DFT results

Within B2GP-PLYP-D3(BJ)//ωB97X-D3(BJ), the gas-phase dissociation W(iPr)F5 → W(iPr)F4 + F (remark: not checked against measurements) is found to have a BDE at 0 K of 4.30 eV.

the gas-phase dissociation HfMe(NMe2)2 → HfMe(NMe2) + NMe2 was studied in PBE0-D3(BJ)//ωB97X-D3(BJ) (remark: not checked against measurements; the spin-orbit correction may lower a closed shell slightly too much), where its BDE at 0 K equals 3.91 eV.

the gas-phase dissociation Al(OiPr) → Al + OiPr was studied in CCSD(T)//ωB97X-D3(BJ) (remark: not checked against measurements), where its BDE at 0 K equals 5.16 eV.

Within B2GP-PLYP-D3(BJ)//ωB97X-D3(BJ), the dissociation of the gas-phase dimer (AlF₃)2 into two AlF₃ monomers (remark: not checked against measurements) is found to have a BDE at 0 K of 2.10 eV.

Within B2GP-PLYP-D3(BJ)//ωB97X-D3(BJ), GeO₂ → GeO + O (gas phase) (remark: not checked against measurements) is found to have a BDE at 0 K of 2.95 eV.

the Ru(C₂H₄) + CO dissociation channel of the isolated Ru(C₂H₄)(CO) molecule was studied in CCSD(T)//ωB97X-D3(BJ) (remark: not checked against measurements; some of this molecule's thresholds have a large triples correction; a ground state's spin is unsure), where its BDE at 0 K equals 2.11 eV.

Within ωB97M-V//ωB97X-D3(BJ), the gas-phase dissociation Lu(OH)2 → Lu(OH) + OH (remark: not checked against measurements) is found to have a BDE at 0 K of 4.36 eV.

Within ωB97M-V//ωB97X-D3(BJ), the gas-phase dissociation CH2=CF → CF + CH2 (parent molecule: 1-fluorovinyl radical) (remark: not checked against measurements) is found to have a BDE at 0 K of 5.32 eV.

Within B2GP-PLYP-D3(BJ)//ωB97X-D3(BJ), HfF₄ → HfF₃ + F (gas phase) (remark: not checked against measurements) is found to have a BDE at 0 K of 6.92 eV.

Within CCSD(T)//ωB97X-D3(BJ), the gas-phase dissociation RhMe2 → RhMe + CH3 (remark: not checked against measurements; a ground state's spin is unsure) is found to have a BDE at 0 K of 2.42 eV.

Within PBE0-D3(BJ)//ωB97X-D3(BJ), the gas-phase dissociation HfCpMe3 → HfCpMe2 + CH3 (remark: not checked against measurements) is found to have a BDE at 0 K of 3.28 eV.

SiOBr → SiO + Br (gas phase) was studied in CCSD(T)//ωB97X-D3(BJ) (remark: not checked against measurements), where its BDE at 0 K equals 1.11 eV.

Within ωB97M-V//ωB97X-D3(BJ), the gas-phase dissociation MoMeCl4 → MoMeCl3 + Cl (remark: not checked against measurements) is found to have a BDE at 0 K of 2.00 eV.

Within B2GP-PLYP-D3(BJ)//ωB97X-D3(BJ), the gas-phase dissociation MoO2Et → Mo(O)Et + O (remark: not checked against measurements) is found to have a BDE at 0 K of 7.04 eV.

Within r²SCAN-D4//ωB97X-D3(BJ), the gas-phase dissociation BH2(OiPr) → BH(OiPr) + H (remark: not checked against measurements) is found to have a BDE at 0 K of 4.20 eV.

the gas-phase dissociation AlCl2(NMe3) → AlCl2 + NMe3 was studied in CCSD(T)//ωB97X-D3(BJ) (remark: not checked against measurements), where its BDE at 0 K equals 1.48 eV.

Within r²SCAN-D4//ωB97X-D3(BJ), the AlCl + PH₃ dissociation channel of the isolated AlCl(PH₃) molecule (remark: not checked against measurements) is found to have a BDE at 0 K of 0.13 eV.

Within CCSD(T)//ωB97X-D3(BJ), the gas-phase dissociation PhNHMe → C6H6N (SMILES [NH]c1ccccc1) + CH3 (parent molecule: N-methylaniline) (remark: not checked against measurements) is found to have a BDE at 0 K of 3.07 eV.

Within PBE0-D3(BJ)//ωB97X-D3(BJ), the gas-phase dissociation HfCpH3 → HfCpH2 + H (remark: not checked against measurements) is found to have a BDE at 0 K of 3.22 eV.

the gas-phase dissociation SiCl2(NMe2)2 → SiCl2(NMe2) + NMe2 was studied in PBE0-D3(BJ)//ωB97X-D3(BJ) (remark: not checked against measurements), where its BDE at 0 K equals 3.96 eV.

the gas-phase dissociation InH(OEt) → InH + OEt was studied in CCSD(T)//ωB97X-D3(BJ) (remark: not checked against measurements; a structure keeps a stray imaginary mode), where its BDE at 0 K equals 1.83 eV.

Within PBE0-D3(BJ)//ωB97X-D3(BJ), the gas-phase dissociation BH3(NHMe2) → BH3 + HNMe2 (remark: not checked against measurements) is found to have a BDE at 0 K of 1.59 eV.

the gas-phase dissociation SiH3OO → SiH3O + O (parent molecule: silylperoxyl radical) was studied in B2GP-PLYP-D3(BJ)//ωB97X-D3(BJ) (remark: not checked against measurements), where its BDE at 0 K equals 2.52 eV.

the Ti(NH₂)₂ + NH₂ dissociation channel of the isolated Ti(NH₂)₃ molecule was studied in r²SCAN-D4//ωB97X-D3(BJ) (remark: not checked against measurements), where its BDE at 0 K equals 4.01 eV.